Simulation summary

At the r²SCAN level, a He interstitial in monoclinic V5C2 in C2/m (remark: in a cell of 14 atoms) shows a He binding energy (one added atom) of -3.26 eV and a volume change on inserting one He atom of 5.4 Å^3.